DFT results

* Al1 N1, cobalt at the aluminum position, charge -1, spin 3/2, about C3v symmetry, nucleus: N with 3 Al at 1.84 Å and 1 Co at 2.03 Å, 2.03 Å from the atom with the most spin: HSE06 ¹⁴N HFC principal value A$_{ii}$ (lowest in magnitude) 2.89 MHz, nitrogen-14 hyperfine interaction tensor eigenvalue with the middle absolute value 2.89 MHz, largest-magnitude principal component of the nitrogen-14 hyperfine interaction 5.21 MHz, core contribution to A$_{iso}$(¹⁴N) -0.73 MHz